Within r2SCAN molecular dynamics, the recoil ejection of Zn from the surface of clean wurtzite ZnO(10-10) surface (Zn held by 3 Zn-O bonds to the surface, 0.34 Å below the outermost atom, knocked at 25° to the outward normal with a random open azimuth, 9.671 eV recoil, single trajectory, 1.34 nm² slab cell, 0 K) is found to have a sphere-integrated magnetic moment on the Zn after 11.55 fs of 0.00 μB, a sphere-integrated magnetic moment on the Zn after 22.68 fs of 0.00 μB, a sphere-integrated magnetic moment on the Zn after 35.76 fs of 0.21 μB, a sphere-integrated magnetic moment on the Zn after 51.78 fs of 0.36 μB, a sphere-integrated magnetic moment on the Zn after 72.76 fs of 0.32 μB and a sphere-integrated magnetic moment on the Zn after 102.76 fs of 0.11 μB.